{"compound": "USn3", "space_group": "P4/mmm", "system": "neutral U vacancy, 32-atom cell", "method": "PBEsol", "avg. 1NN radial relaxation around the defect (+ outward, − inward) [Å]": -0.082, "maximum host-atom displacement Δr_max [Å]": 0.084}
{"compound": "B2 La1 Ni8 Zr1", "space_group": "P6/mmm, #191", "system": "neutral La_Ni (6-fold site), supercell of 36 atoms", "method": "rev-vdW-DF2", "N(E) within ~0.4 eV of EF [states/eV per atom]": 0.575}
{"compound": "As6 Cs1 Na15 Rb2", "space_group": "P31m, #157", "method": "r2SCAN", "remark": "doubtful: the gap is so narrow that the bands may be inverted", "harmonic average of the effective mass of holes over crystal directions [m_0]": 0.876}
{"compound": "Co1 Cr15 Mo4 Sc4", "space_group": "R3m, #160", "method": "TM", "N(E) within ~0.4 eV of EF [states/eV per atom]": 0.930}
{"compound": "Cr1 Hf1 Si1", "space_group": "Pnma, #62", "method": "r2SCAN", "N(E) within ~0.4 eV of EF [states/eV per atom]": 0.556}
{"compound": "Zr2Pt2GeSi", "space_group": "R3m", "method": "PBEsol", "bulk modulus K [GPa]": 163}
{"compound": "CsRbCd2P2", "space_group": "P-3m1", "system": "neutral Rb vacancy, 24-atom cell", "method": "r2SCAN", "avg. 1NN radial relaxation around the defect (+ outward, − inward) [Å]": -0.001, "maximum host-atom displacement Δr_max [Å]": 0.101}
{"compound": "Al3 Pt4 Si1 Sr2", "space_group": "C222, #21", "system": "Cd_Al (4-fold site), 1 in every 9 substituted", "method": "HSE06", "substitutional energy [eV]": 1.0}
{"compound": "NiCu7Zn4", "space_group": "P-1", "system": "Fe substituting for Cu (next to 7 Cu, 2 Ni and 3 Zn), 1 in 14", "method": "HSE06", "N(E) within ~0.4 eV of EF [states/eV per atom]": 0.240, "spin polarization P close to the Fermi level [%]": -7.00, "total spin magnetic moment of the cell [Bohr magnetons]": 3.817, "maximum local spin moment [Bohr magnetons]": 3.337}
{"compound": "ordered Hf1.5Ti0.5N2Se", "space_group": "Cm, #8", "method": "r2SCAN", "heat of formation [eV/atom]": -1.8}
{"compound": "scheelite-type CaWO4", "method": "r2SCAN", "elastic tensor component C44 [GPa]": 34.13, "Voigt-Reuss-Hill Poisson ratio ν_VRH": 0.305, "longitudinal wave velocity of the polycrystalline aggregate [km/s]": 4.721, "isotropic aggregate VS [km/s]": 2.498, "Debye temperature from elastic constants [K]": 352.8, "expt.": "C44 34 GPa (single crystal, 293 K), Poisson's ratio 0.299 (tetragonal, 293 K, Hill average of measured adiabatic single-crystal elastic constants), longitudinal speed of sound 4.697 km/s (tetragonal, 293 K, Hill average of measured adiabatic single-crystal elastic constants), transverse speed of sound 2.466 km/s (tetragonal, 293 K, Hill average of single-crystal elastic constants), Debye temperature 349.1 K (tetragonal, 293 K, from elastic constants, Hill average of measured adiabatic single-crystal elastic constants)"}
{"compound": "As1 Sb2 Se2", "space_group": "C2/m, #12", "system": "two-dimensional crystal, 1-layer", "method": "HSE06+D3", "E_vac − E_VBM [eV]": 4.6}